First-principles data

Task: estimate the DD-PBE0 on HSE06 geometries result for Sr(Ga) in beta-gallium oxide (charge 0, spin 1/2, on the Ga site with 6 O at a mean 2.00 Å, about C1 symmetry, nucleus: Ga with 4 O at 1.81 to 1.90 Å, 1.9 Å from the atom with the most spin) (remark: a lower, rearranged state exists).
Answer: ⁶⁹Ga quadrupole coupling constant 26.8 MHz and Voronoi spin population of the atom -0.004 electrons

Q: What does HSE06 hybrid DFT give for the Fe(Ga)–Be(i) pair in wurtzite gallium nitride (space group P63mc, #186) (charge +2, spin 5/2, about Cs symmetry, nucleus: Ga with 4 N at 1.93 to 1.95 Å, 3.21 Å from the atom with the most spin, mean of 2 alike)?
A: The ⁶⁹Ga quadrupole coupling constant is -6.76 MHz, the η is 0.64, the Voronoi spin population of the atom is 0.010 electrons, the s-orbital spin population in the atom's PAW sphere is 0.002 electrons, the p-orbital spin population in the atom's PAW sphere is 0.005 electrons and the d-orbital spin population in the atom's PAW sphere is 0.004 electrons.

Q: What does r2SCAN on HSE06 geometries give for the Ga(Si)–Na(i) pair in quartz (silica) (space group P3221, #154) (charge +1, spin 1/2, about C1 symmetry, nucleus: Ga with 4 O at 1.75 to 1.97 Å, part of the defect, 1.97 Å from the atom with the most spin) (remark: HSE06, which gave the structure, may spread the hole too far)?
A: The ⁶⁹Ga quadrupole coupling constant is 51.9 MHz and the Voronoi spin population of the atom is -0.010 electrons.